Simulation summary

Task: estimate the BEEF-vdW result for InSnF5 [Immm] (+1.5% biaxial strain in the (001) plane).
Answer: calculated band-gap energy 2.2 eV

Q: What does MACE-MPA-0 (machine-learned potential) give for hexagonal Y2Ag2Te [P-6m2]?
A: The incompressibility is 59 GPa.

Task: estimate the DFT-HSE06 result for trigonal Cd6Te5Se [P31m].
Answer: calculated band-gap energy 1.5 eV

Q: What does DFT-PBEsol give for Heusler MnCo2Si ((110) in-plane biaxial strain of +1.5%)?
A: The lowest optical-branch frequency at the BZ center (negative for an imaginary mode) is 249.4 cm-1.

Task: estimate the DFT-r2SCAN result for tetragonal Li3H2At [I4/mmm].
Answer: average high-frequency dielectric constant 4.431, direction-averaged n(0) 2.105 and optical anisotropy Δn (ne − no) 0.028

Q: What does DFT-r2SCAN give for rhombohedral MgCd2Zn2Te5 [R3m]?
A: The volume is 32 A^3/atom.

Q: What does DFT-HSE06 give for monoclinic Rb2NaInI3Cl [Pm]?
A: The mass density is 3.547 g cm⁻³, the average nearest-neighbor distance ⟨dNN⟩ is 3.246 Å, the length of lattice vector a is 8.447 Å, the b lattice parameter is 4.897 Å, the cell parameter along the c axis is 8.626 Å and the angle β between the conventional lattice vectors a and c is 108.0 degrees.

Q: What does r2SCAN+SOC give for cubic MgPtPdSn [F-43m]?
A: The volume is 17 A^3/atom.

Q: What does r2SCAN+rVV10 give for Sc4C2SbP [P-6m2]?
A: The volume is 17 A^3/atom.

Q: What does SOGGA give for tetragonal NbPt2Cu [P4/mmm]?
A: The volume is 15 A^3/atom.

Q: What does DFT-r2SCAN give for trigonal InFeVBr6 [P312] (remark: not the ground state)?
A: The mass density is 4.363 g cm⁻³, the average nearest-neighbor distance ⟨dNN⟩ is 2.653 Å, the length of lattice vector a is 6.722 Å, the cell parameter along the c axis is 6.818 Å and the mean Fe-site bond distance (CN = 6) is 2.598 Å.

Q: What does GFN1-xTB (tight binding) give for orthorhombic SiGe [Imm2] ((001) in-plane biaxial strain of -0.8%)?
A: The lowest optical-branch frequency at the BZ center (negative for an imaginary mode) is 80.46 cm-1.